Simulation summary

Task: estimate the GGA-PBEsol result for monoclinic NiCuGe3O8 (Cm) ((100) in-plane biaxial strain of -2.25%, no out-of-plane cell relaxation).
Answer: lowest zone-center optical phonon frequency (negative if imaginary) 153.1 1/cm

Task: estimate the DD-PBE0+SOC result for trigonal AlLiRb2F6 (P-3m1) (-3% equibiaxial strain in (11-20)).
Answer: calculated minimum direct band gap 13.32 eV

Task: estimate the HSE06 hybrid DFT result for rhombohedral TlHF2 (R-3m).
Answer: calculated bandgap energy 4.84 eV

Q: What does GGA-PBEsol give for monoclinic ZnMgSeTe (Cc)?
A: The E_f is -0.76 eV per atom.